Simulation summary

clean TiC(100), reaction [C4H9S]* + Hf(NMe2)4 → NMe2* + [C4H9S]Hf(NMe2)3 (Hf(NMe2)4 = tetrakis(dimethylamido)hafnium) at a full inhibitor layer of butanethiol (bound by BuSH → C4H9S* + H*; 2.5 per nm²), less one molecule per cell,, 1.21 nm² cell
functional: optB88-vdW//r2SCAN+rVV10
remark: not checked against measurements; crowded by its periodic images; from a constrained structure, not a true saddle
activation barrier from the adsorbed state: 1.41 eV

amorphous Ta2O5 with 4.7 OH per nm², reaction MoCp2H2 → MoH(C5H5)2* + H* (MoCp2H2 = bis(cyclopentadienyl)dihydridomolybdenum), 1.27 nm² cell
functional: r2SCAN+rVV10
remark: this method missed its lab check on barriers; one patch of a glass that a learned potential made; the slab has a lower form
activation barrier from the adsorbed state: 1.81 eV
transition-state level, with the zero of energy at the separated reactants: 0.47 eV